Simulation summary

compound, space group, case, theory, remark, result
homogeneous gas-phase protolytic reaction between Mo(OH)Cl4 and H2O producing Mo(OH)2Cl3 and HCl, -, -, transition-state theory with Eckart tunneling on r2SCAN-D4//ωB97X-D3(BJ), the same calculation in ωB97M-V missed its lab check on rates, log10 k_HPL at 100 °C (k in cm³/molecule/s) -14.0; log10 k_HPL at 200 °C (k in cm³/molecule/s) -14.0; log10 k_HPL at 300 °C (k in cm³/molecule/s) -13.9; log10 k_HPL at 400 °C (k in cm³/molecule/s) -13.8
(0001) surface of β-Si3N4 covered with NH2 (6.0 nm⁻²) and NH (6.0 nm⁻²), -, "reaction N-H* + As(NMe2)3 → N-As(NMe2)2* + HNMe2 (first ligand exchange), A_cell = 1.50 nm²", RPBE//r2SCAN+rVV10, not checked against measurements, "adsorption energy E_ads of the reactant (negative = exothermic) 0.50 eV; overall reaction energy ΔE (isolated reactants → isolated products) 0.28 eV; ΔE (separated reactants → adsorbed products, before desorption) 2.02 eV"
surface-bound CH3C on the (100) facet of rhodium, -, slab cell with a surface area of 1.16 nm², rev-vdW-DF2, -, "mean reaction energy per adsorbate for forming the adlayer from CH4(g) and H2(g), at 10.3 nm⁻² 1.49 eV"
interstitial H in amorphous In-Sn oxide (In:Sn = 9:1), -, "charge +1, as a hydroxyl whose O is bonded to In at 2.14 Å, In at 2.33 Å, In at 2.36 Å, with the next O 1.55 Å from H", r2SCAN, a learned potential made the glass; this method's wavenumbers just missed their lab check, harmonic O–H stretch wavenumber 2852 cm^-1; oxygen–hydrogen bond length 1.009 angstrom; Bader charge of the hydrogen atom 0.62 e
Ni(CH2CHCH2)2 adsorbed on (110)-oriented NiAl with Al/Ni termination after predeposition of 22.4 Ni atoms/nm², -, slab cell with a surface area of 0.94 nm², rev-vdW-DF2, "this method missed its lab check on clean surfaces; the surface itself rearranges; the layer rearranges into a higher form than its reference, and a lower one may exist; an adsorbed state may be short-lived", E_ads (negative if bound) -3.37 eV
BP, F-43m, "Ca on B's site at the coherent twin boundary on (111), rotational twin, q = -1, referenced to the corresponding bulk site on the polar fault's low-energy side", PBEsol on rescaled r2SCAN geometries (VASP), not checked against measurements; uncertain by about 0.005 eV from the potential step across the fault, "segregation energy E_seg (negative if favourable) in locally hexagonal stacking, 1.0 Å from the fault centre on the anion-face side 0.008 eV; segregation energy in a cubic-stacked layer 1.6 Å from the fault centre towards the cation face -0.495 eV"
(101) surface of α-cristobalite SiO2 with 4.9 Q³ silanols per nm², -, "reaction Ga-O-H* + TiCl4 → Ga-O-TiCl3* + HCl (next cycle's ligand exchange; following O-H* + GaMe3 → O-GaMe2* + CH4 and then O-GaMe2* + H2O → O-GaMe(OH)* + CH4 and then O-GaMe(OH)* + H2O → O-Ga(OH)2* + CH4; the grafted Ga is bonded to one O and one OH of the surface), A_cell = 1.63 nm²", r2SCAN+rVV10, this method missed its lab check on barriers; the starting surface has a lower form, "ΔE‡ relative to the adsorbed reactants 0.76 eV; TS energy relative to isolated reactants -0.40 eV; Ea,rev (from adsorbed products) 0.32 eV; overall kinetic barrier (largest E_later − E_earlier over all pairs of states, counting desorption) 0.76 eV"
first transition state in the aqueous cleavage of the Si-O bond of Si(OH)2-O in the ring Si(OH)2O(SiH2O)2 (a cluster model of strained SiO2) by water (helped by NH3), -, "3 further explicit waters, etchant at 1 mol/L, associative path; at this point: Si-O forms and H transfer", ωB97M-V/SMD//B3LYP-D4, -, Wiberg bond index (WBI) for the Si-O bond to the departing group 0.66; IAO partial charge of the central Si 1.87 e; IAO charge q(O) of the leaving atom -1.02 e; bond order (Wiberg) of the nascent Si–O bond 0.34
(1-102)-oriented α-Al2O3 with a hydroxylated surface (4.1 terminal and 4.1 bridging OH sites/nm²), -, "band of the O-H stretch of OH bonded to Al and Hf (the higher in wavenumber of 2 such; one mode per cell) at the reacting site after the step O-H* + HfCl4 → O-HfCl3* + HCl, 1.2 nm² per periodic cell", rev-vdW-DF2, such values missed their lab check in r2SCAN+rVV10; the product may have lower forms, harmonic frequency 3671 cm^-1
wurtzite ZnO, P63mc, "N on O's site, neutral, 1 unpaired electron, 1e20 defects/cm³, averaged over directions", PBEsol (partly with r2SCAN force constants) + T-matrix and Boltzmann transport, the same calculation in r2SCAN missed its lab check; leaves out scattering by the defect's spin or reorientation; the change in the bonds probably reaches beyond the atoms calculated; sensitive to a small gap between the defect's levels, κ_lat(200 K) 67.0 W/m-K; κ_lat(400 K) 29.5 W/m-K; κ_lat(600 K) 17.9 W/m-K
dissociation of adsorbed SiH3Cl into SiH2Cl* and H* on the Ru/Si-terminated (110) surface of CsCl-type RuSi at an extra Si precoverage of 14.4 nm⁻², -, slab cell with a surface area of 0.97 nm², rev-vdW-DF2, this method missed its lab check on clean surfaces' barriers; the surface itself rearranges, activation energy of the reverse reaction from the separately adsorbed products 1.15 eV
polar orthorhombic Hf0.5Zr0.5O2 (space group Pca2_1) with 6.25% of the cations replaced by Zn and 6.25% by W, -, "unstressed, disorder represented by a single Hf14Zr14Zn2W2O64 quasirandom cell", LDA, not checked against measurements, polycrystalline bulk modulus in the Hill approximation 215 GPa; shear modulus (Voigt–Reuss–Hill average) 103 GPa